Calculated properties

ωB97M-V/SMD//B3LYP-D4 with no outer waters predicts that aqueous [Ru(HO2)2(H2O)4]⁺ (octahedral, doublet, ligand bound by 2 O, protonated at O ×2; ligand, in any protonation state: peroxide) has a HOMO energy of -8.983 eV, a LUMO energy (may be a diffuse state) of -0.155 eV, a continuum solvation energy of -391.0 kJ/mol and a dipole moment (about the center of mass) of 12.80 D.
RPBE predicts that N at the coincidence interface of Rh(111) with N-terminated WC-type TaN(0001) (one impurity atom per 1.00 nm², near-coincidence match of 16:13 surface cells, in-plane rotation 13.9°, misfit accommodated by straining TaN 1.5% and 1.5%) (remark: not checked against measurements; an idealized interface, with no sites tried inside the TaN) has a segregation energy from an interstitial site in bulk Rh (negative if bound) (most stable site) of -0.40 eV.
PBE0-D3(BJ)/SMD//B3LYP-D4 predicts that water attack on cluster-modeled GaP (Ga(OH)2(H2O)-PH2) with Ga-P bond rupture in aqueous solution (1 further explicit water, in pure water, hydrolysis) (remark: this method missed its lab check; the metal has fewer neighbors than in many solids, so may react far more easily than its film; the metal may hold too few waters; ωB97M-V's barriers on metals are below measured ones) has a Gibbs energy barrier at 25 °C (largest rise from the reactants or any minimum reached first) of 61.2 kJ/mol and a log10 of the Eyring rate per bond in s⁻¹ (25 °C, in pure water) of 2.1.
PBEsol ΔSCF on r2SCAN+rVV10 geometries predicts that a Cl atom (bonded to Si; accepting an H bond from N; one of 2 alike) of intact adsorbed SiCl4 on β-Si3N4(0001) with 6.0 NH2 and 6.0 NH per nm² (coverage 0.67 per nm²) (remark: its lab check passed, but had no case like this) has a core-level Cl 2p3/2 binding energy (from the vacuum level of the adsorbate-free surface, calibrated to one measured line) of 202.71 eV.
ωB97M-V/C-PCM//B3LYP-D4 predicts that the aqueous oxidation of the Si-H bond of SiH(GeH3)F-H (a cluster model of SiGe) by H2O2 (3 further explicit waters, etchant at 1 mol/L, multistep oxidation) (remark: this method missed its lab check; in ωB97M-V/SMD it lies below a neighboring minimum, so is no barrier from that side) has a Gibbs energy of the first transition state relative to the separated reactants (Si-O forms and H transfer, 25 °C) of 41.1 kJ/mol.
PBE0-D3(BJ)/SMD//B3LYP-D4 gives HF-mediated Si–Ge bond scission in the SiGe model cluster SiH(GeH3)2-GeH3 in water (3 additional explicit water molecules, 1 M etchant, associative mechanism) (remark: this method missed its lab check) a Gibbs energy of the reactant complex relative to the separated reactants (25 °C) of 27.5 kJ/mol, a Gibbs energy of the first intermediate relative to the separated reactants (adduct, 25 °C) of 82.3 kJ/mol, a Gibbs energy of the second transition state relative to the separated reactants (Si-Ge breaks and H transfer, 25 °C) of 110.5 kJ/mol, a Gibbs energy of the second intermediate relative to the separated reactants (with the bond broken and a new group on the center, 25 °C) of 102.6 kJ/mol and a Gibbs energy of the product complex relative to the separated reactants (25 °C) of -4.9 kJ/mol.
r2SCAN + T-matrix and Boltzmann transport gives Mg_Zn in cubic ZnSe (charge state q = 0) (remark: this method missed its lab check) a lattice thermal conductivity at 300 K (1e17 defects/cm³) of 18.2 W/(m K), a lattice thermal conductivity at 300 K (1e18 defects/cm³) of 18.2 W/(m K), a lattice thermal conductivity at 300 K (1e19 defects/cm³) of 18.0 W/(m K), a lattice thermal conductivity at 300 K (1e20 defects/cm³) of 16.6 W/(m K) and a lattice thermal conductivity at 300 K (1e21 defects/cm³) of 11.4 W/(m K).
LAK on r2SCAN geometries gives an In atom (with a share of the trapped electrons; neighbours O at 2.25, 2.26, 2.31, 2.33 and 2.50 Å; nearest metal Zn at 3.04 Å; 2.6 Å from the defect) at interstitial H (charge -1; as a hydroxyl; nearest metals In at 2.6 Å, Zn at 2.6 Å, In at 2.6 Å, Zn at 2.7 Å and In at 2.9 Å) in amorphous In-Zn oxide (In:Zn = 1:1) (remark: such values missed their lab check, which had only other elements; a learned potential made the glass; it may ionize in a larger cell; metals trap two of the electrons, and in HSE06 such forms are almost never as stable as charge +1) a quadrupole coupling C_Q of ¹¹⁵In of -178 MHz and a field-gradient asymmetry η of 0.73.
rev-vdW-DF2 on r2SCAN+rVV10 geometries predicts that the reaction Si-C + NH3 → Si-NH2 + H-C of one molecule with one Si-C bond in hydrogen-free a-SiOC containing 9 at.% carbon (Si42C10O64 cell) (for cleavage of one typical Si–C bond of length 1.89 Å, Si center bound to 2 O and 2 C, departing C bound to 4 Si, angles at C of 84°, 103° and 112° to the bond) (remark: barely checked against measurements; the glass is a bond-switching model; other bonds change too; probably about 0.2 eV too low, to judge by coupled cluster on molecules; includes the molecule's move from another atom, where it may react more easily) has an activation barrier (from the molecule's lowest state beside the bond) of 3.05 eV.
ωB97M(2)//PBE0-D3(BJ) predicts that the gas-phase reaction Ti(NMe2)3(OEt) → Ti(NMe2)2(OEt) + NMe2 (remark: not checked against measurements) has a bond dissociation enthalpy at 298 K of 332.6 kJ/mol.
LAK on r2SCAN geometries gives an O atom (neighbours Ga at 1.83 Å (which has 4 O), In at 2.09 Å (4 O), In at 2.12 Å (5 O); 2.57 Å from the defect) at an O vacancy holding one H (charge 0; as H on metal; the missing O was bonded to 3 In; nearest metals In at 2.0 Å, In at 2.3 Å, In at 2.5 Å, In at 3.0 Å and In at 3.5 Å) in amorphous In-Ga-Zn oxide (In:Ga:Zn = 3:2:1) (remark: a learned potential made the glass; it may ionize in a larger cell; this form is never the stable one in HSE06) a net s spin on the atom (in its PAW sphere) of 0.005 electrons and a net p spin on the atom (in its PAW sphere) of 0.035 electrons.
ωB97M(2)//PBE0-D3(BJ) gives the gas-phase reaction SF6 → SF5 + F (remark: not checked against measurements) a bond dissociation enthalpy at 298 K of 427.7 kJ/mol.